| formula | symmetry | system | method | remark | result |
|---|---|---|---|---|---|
| Ba2LaInS5 | Cmc21 | at 300 K | r2SCAN+rVV10 | - | κ-weighted median phonon group velocity for transport along the most conductive direction 1.3 km s⁻¹; median relaxation time of heat-carrying phonons along the highest-κ direction 5.2 ps |
| Pt3Si | C2/m | - | r²SCAN | - | resistivity temperature coefficient α at 300 K 0.35 % per K; volume resistivity at 77 K 5.5 micro-ohm cm; 8 nm wire resistivity at 300 K along the best of three axes 68 micro-ohm cm; current-weighted carrier mean free path ℓ (300 K) 16 nm; Drude momentum relaxation time at 300 K 33 fs; electronic part of the thermal conductivity at 300 K derived from the electrical resistivity via the W–F law 26 W/m·K |
| MgZrNi2Sb2 | I-42d | - | r²SCAN | signs depend on the cell's orientation | piezoelectric stress constant (e14) 0.13 C/m2; piezoelectric stress constant (e36) 0.14 C/m2 |
| AgHg2BSe4 | I-4 | - | HSE06+SOC | - | σ/τ (undoped, 300 K) 7e-06 ×10¹⁸ per Ω m s; σ/τ (undoped, 600 K) 0.0083 ×10¹⁸ per Ω m s; σ/τ (undoped, 900 K) 0.13 ×10¹⁸ per Ω m s |
| CuInW2O8 | C2/c | - | r²SCAN | without LO-TO splitting | ω_max(Γ) 866 cm^-1 |
| ordered Hf0.75Zr0.25O2 | I-42m | - | r²SCAN | - | temperature coefficient of the valence band edge at 300 K (fixed lattice) 0.43 meV/K; ZPR_v at fixed lattice constants 250 meV; valence band edge shift at 300 K (fixed lattice) 325 meV |
| 21R-carborundum | - | free carriers (electrons) | HSE06+SOC | - | Seebeck coefficient α for a doping density of 1e+18/cm³ at 600 K -594 μV/K; Seebeck coefficient α for a doping density of 1e+19/cm³ at 600 K -396 μV/K; Seebeck coefficient α for a doping density of 1e+20/cm³ at 600 K -199 μV/K; Seebeck coefficient α for a doping density of 1e+21/cm³ at 600 K -63 μV/K |
| ordered Cd0.5Zn0.5GeP2 | I-4 | free carriers (electrons) | HSE06+SOC | - | Seebeck coefficient α for a doping density of 1e+18/cm³ at 600 K -523 μV/K; Seebeck coefficient α for a doping density of 1e+19/cm³ at 600 K -330 μV/K; Seebeck coefficient α for a doping density of 1e+20/cm³ at 600 K -176 μV/K; Seebeck coefficient α for a doping density of 1e+21/cm³ at 600 K -95 μV/K |
| alpha-Ta5Si3 | I4/mcm | - | r²SCAN | - | thermal pressure coefficient along the a axis at 300 K 3.9 MPa/K; compressive thermal stress along b per unit temperature rise in a fixed cell at 300 K 3.9 MPa/K; compressive thermal stress along c per unit temperature rise in a fixed cell at 300 K 4.1 MPa/K |
| ErCrO4 | I4122 | - | r2SCAN+U and HSE06 | - | ε∞ 4.11; ionic part of the relative permittivity 9.67; refractive index n 2.03; birefringence 0.221; reflectivity below the band gap 0.115; electronic part of the polarisability (αel) 9.34 Å³ per formula unit |
| Ag3Mg2PtO6 | C2/m | - | r²SCAN | - | E_form -1.3 eV atom⁻¹ |
| MgMnN2 | R-3m | calculated at 300 K | r²SCAN | - | frequency at 50% cumulative lattice thermal conductivity 167 cm^-1; frequency at 90% cumulative lattice thermal conductivity 341 cm^-1 |
| Zr2O(AsO4)2 | C2/m | free holes | r2SCAN+SOC | - | Seebeck coefficient α for a doping density of 1e+18/cm³ at 900 K 816 μV/K; Seebeck coefficient α for a doping density of 1e+19/cm³ at 900 K 617 μV/K; Seebeck coefficient α for a doping density of 1e+20/cm³ at 900 K 419 μV/K; Seebeck coefficient α for a doping density of 1e+21/cm³ at 900 K 222 μV/K |
| BaGaAlS4 | P4/nbm | calculated at 300 K | r2SCAN+rVV10 | - | frequency at 50% cumulative lattice thermal conductivity 54 cm^-1; frequency at 90% cumulative lattice thermal conductivity 200 cm^-1 |
| BaSr2Y6O12 | P-6 | calculated at 300 K | r²SCAN | - | median heat-carrier MFP 8.7 nm; median group speed of heat-conducting phonon modes 2.7 km s⁻¹; median lifetime of heat-carrying phonons 3.6 ps |
| NiMnO2F2 | P2/c | at 300 K | r2SCAN+U | - | a-axis lattice thermal conductivity of a single 100 nm grain 8.4 W/m·K; b-axis lattice thermal conductivity of a single 100 nm grain 9.1 W/m·K; κL along c in a single 100 nm grain 12 W/m·K |
| Sn3SbF9 | Pbcm | - | r²SCAN | - | F_vib(50 K) 37 meV atom⁻¹; F_vib(100 K) 32 meV atom⁻¹; F_vib(200 K) 12 meV atom⁻¹; F_vib(298 K) -18 meV atom⁻¹; F_vib(600 K) -152 meV atom⁻¹; F_vib(1000 K) -388 meV atom⁻¹ |
| Sr2Cu3O5 | Cmmm | calculated at 600 K | r²SCAN | - | cubic anharmonicity of the forces at classical thermal amplitudes as a percentage of the harmonic term 26; % of heat-carrying phonon scattering from 4ph processes 12; coherences' conductivity κC as a percentage of total lattice thermal conductivity 15 |
| Sc3GaO6 | Cmc21 | electrons | r2SCAN+SOC | - | Seebeck coefficient α for a doping density of 1e+18/cm³ at 900 K -863 μV/K; Seebeck coefficient α for a doping density of 1e+19/cm³ at 900 K -664 μV/K; Seebeck coefficient α for a doping density of 1e+20/cm³ at 900 K -466 μV/K; Seebeck coefficient α for a doping density of 1e+21/cm³ at 900 K -267 μV/K |
| Fe6CoGe | P4/mmm | - | PBEsol | - | bulk resistivity at room temperature 11 micro-ohm cm |
| lanthanum sesquiselenide (La2Se3) | Pnma | calculated at 300 K | r2SCAN+rVV10 | - | a-axis lattice thermal conductivity of a single 100 nm grain 1.7 W/m·K; b-axis lattice thermal conductivity of a single 100 nm grain 2.5 W/m·K; κL along c in a single 100 nm grain 1.6 W/m·K |
| N2H9InP2O8 | Fdd2 | - | r²SCAN | signs depend on the cell's orientation | second-order nonlinear coefficient d33 -1.03 pm/V; second-order nonlinear coefficient d31 0.55 pm/V; second-order nonlinear coefficient d32 -0.23 pm/V |
| LaMnOSe2 | C2/m | - | r²SCAN | - | per-axis rms displacement of La atoms from equilibrium at 0 K 0.035 Å; per-axis rms displacement of Mn atoms from equilibrium at 0 K 0.044 Å; per-axis rms displacement of O atoms from equilibrium at 0 K 0.060 Å; per-axis rms displacement of Se atoms from equilibrium at 0 K 0.044 Å |
| SCOC (Sr2CuO2Cl2) | I4/mmm | - | r²SCAN | - | energy above the convex hull 0.0 meV atom⁻¹; cohesion energy 4.63 eV atom⁻¹; mass density 4.58 g/cm³ |